DFT results

manganese dihydrogen diphosphate (C2/c) by r²SCAN+U => electron effective mass along b 0.50 m_0, electron mass in a direction 5° away from the perpendicular to the b–c plane 0.51 m_0, effective electron mass at 5° to the c direction 0.53 m_0
Cs2GaF5 (P4/mmm) by r²SCAN => m_e* in the ab plane 0.54 m_0, electron effective mass along [001] 0.65 m_0